Crystal	System	Method	Remark	ΔE_ads relative to the clean surface (positive = weaker adsorption) [eV]
CH3 adsorbed on Ru(10-15) precovered with 1.8 acac per nm²	1.69 nm² cell, acac: acetylacetonate	optB88-vdW//rev-vdW-DF2	the same calculation in rev-vdW-DF2 missed its lab check on clean surfaces; the clean surface's cell may differ in width	0.00